Calculated properties

Formula	System	Method	Remark	Result
VAu2/aluminum nitride (0001) Schottky contact	-	r2SCAN with HSE06 band edges	this method failed its lab check	electron barrier 2.64 eV; hole barrier 2.97 eV
interfacial O occupying As or P lattice sites in the In0.5Al0.5As/InP(001) heterostructure	2D concentration of 1.43×10¹⁴ atoms per cm²	HSE	-	segregation energy (from the interior of InP) -0.33 eV; segregation energy (from the interior of In0.5Al0.5As) 0.50 eV; partition energy (inside In0.5Al0.5As less inside InP) -0.83 eV
ZrNi on O-terminated diamond(001)	-	r2SCAN with HSE06 band edges	this method failed its lab check	electron barrier 3.29 eV; hole barrier 2.01 eV
monolayer lead iodide contacted by palladium(110)	-	r2SCAN+rVV10 with HSE06 band edges	the sheet didn't stay whole; this method failed a lab check: a barrier's change between two contacts, against spectra	hole barrier 1.927 eV